Calculated properties

- bare (110) face of RuAl, F atom (bonded to Al and 2 Ru of the surface) of reacted NF3 (split into N (on Al and Ru) and 3 × F (on Al and Ru)), coverage 1.00 per nm²: PBEsol ΔSCF on r²SCAN+rVV10 geometries (remark: its lab check passed, but had no case like this; other products may be lower) core-level F 1s binding energy (from the Fermi level, calibrated to one measured line) 684.40 eV
- decomposition of surface-bound SiHCH2CHCH2 to surface-bound CH2CHCH2 and SiH on silicon-terminated CoSi2(111): optB88-vdW//rev-vdW-DF2 (remark: not checked against measurements) reaction energy (each species adsorbed separately) 0.11 eV
- gaseous LuOF, name: fluorooxolutetium: ωB97M-V without VV10//ωB97X-D3(BJ) dipole moment 7.96 D
- amorphous indium gallium zinc oxide with an atomic ratio of In:Ga:Zn = 10:1:1, Zn atom (bonded to 5 O; 3.59 Å from the defect) at interstitial H (charge -1; as H on metal; nearest metals In at 1.8 Å, In at 2.1 Å, In at 2.9 Å, In at 2.9 Å and In at 3.2 Å): DFT (r2SCAN) (remark: such values missed their lab check; a learned potential made the glass; usually not the lowest form at this charge) quadrupole coupling C_Q of ⁶⁷Zn 21.6 MHz, field-gradient asymmetry η 0.69
- amorphous TiO2 with 4.1 OH per nm², reaction O-[C3H9Si]* + MoO2Cl2 → O-MoOCl2(O[C3H9Si])* at a full inhibitor layer of (dimethylamino)trimethylsilane (bound by SiMe3(NMe2) + H* → SiC3H9* + C2H7N; 3.4 per nm²), 1.46 nm² cell, gas at 10 Pa: transition-state theory on HSE06-D3(BJ)//r²SCAN+rVV10 (remark: not checked against measurements; one patch of a glass that a learned potential made; with estimated vibrations) Arrhenius activation energy of the reaction from the adsorbed state (400 °C) 1.32 eV, log10 of the rate constant of the reaction from the adsorbed state in s⁻¹ (400 °C) 1.8, log10 of the reverse rate constant in s⁻¹ (400 °C) 2.5, log10 of the forward rate per site in s⁻¹, ignoring the reverse reaction (400 °C) -7.0
- hexagonal La2O3 (No. 164), Y-on-La substitution (Y_La), net spin 1 μB at charge +1 and 0 μB at charge 0: DD-r²SCAN (remark: the host also self-traps holes; from an extrapolated curve; such barriers missed their lab check, and real ones can be far lower) classical capture barrier from the configuration-coordinate curves (hole capture at charge 0) 0.00 eV, Marcus capture barrier (hole capture at charge 0) 0.01 eV
- amorphous In-Ga oxide (In:Ga = 3:1), Ga atom (bonded to 4 O; 2.49 Å from the defect) at interstitial H (charge +1; as a hydroxyl; nearest metals Ga at 2.4 Å, In at 2.5 Å, Ga at 2.5 Å, In at 2.5 Å and In at 2.6 Å): DFT (r2SCAN) (remark: such values missed their lab check; a learned potential made the glass; the structure isn't a minimum in HSE06; the sign means little, as η is near 1) quadrupole coupling C_Q of ⁷¹Ga 7.9 MHz, field-gradient asymmetry η 0.97
- gas-phase reaction W(CO)5(PH3) → W(CO)5 + PH3: r²SCAN-D4//PBE0-D3(BJ) (remark: this method missed its lab check) bond dissociation enthalpy at 298 K 159.3 kJ/mol
- β-MoSi2 (P6222), B on Si's site: r²SCAN with HSE06 band edges + a hydrogenic model with r²SCAN's band mass (remark: an unsure finite-size correction; this method missed its lab check) transition level above valence band (0/-1) 0.00 eV, transition level below conduction band (0/-1) 0.54 eV
- bare (110) face of NiAl, C atom (bonded to H, 2 C and Co; one of 5 alike) of intact adsorbed CoCp(CO)2, coverage 1.08 per nm²: r²SCAN+rVV10 bond length C-H 1.08 Å, bond length C-C 1.42 Å, bond length C-Co 2.16 Å, height above the adsorbate-free surface's top heavy atom 3.0 Å
- gas-phase ion-pair formation e⁻ + IrCp(CO)(PF3) → Ir(CO)(PF3)⁺ + Cp⁻ + e⁻: B2GP-PLYP-D3(BJ)//ωB97X-D3(BJ) (remark: not checked against measurements) thermochemical threshold energy at 0 K 10.89 eV
- gas-phase DEA process e⁻ + N(OH) → N + OH⁻: r²SCAN-D4//ωB97X-D3(BJ) (remark: not checked against measurements) thermochemical threshold energy at 0 K 1.58 eV